Simulation summary

1. alpha-alumina, Zn_{Al}-Zr_{Al} pair, charge +1, spin 1/2, about C1 symmetry, nucleus: Zn with 5 O at 1.88 to 2.23 Å, part of the defect, 2.41 Å from the atom with the most spin: PBEsol on HSE06 geometries CQ(⁶⁷Zn) 31.9 MHz, spin-up minus spin-down electron count in the atom's Voronoi cell 0.050 electrons
2. zincite (zinc oxide), Na_{Zn}-Na_{Zn} pair, charge -1, spin 1/2, about Cs symmetry, nucleus: Zn with 4 O at 1.96 to 1.98 Å, 4.81 Å from the atom with the most spin, mean of 2 alike: DD-PBE0 on HSE06 geometries CQ(⁶⁷Zn) -3.47 MHz, spin-up minus spin-down electron count in the atom's Voronoi cell 0.001 electrons
3. 2H-aluminum nitride, Zn_{Al}-Zn_{Al} pair, charge +1, spin 3/2, about Cs symmetry, nucleus: Zn with 4 N at 1.93 to 2.17 Å, part of the defect, 2.17 Å from the atom with the most spin, mean of 2 alike: r²SCAN on HSE06 geometries CQ(⁶⁷Zn) 36.8 MHz, spin-up minus spin-down electron count in the atom's Voronoi cell 0.106 electrons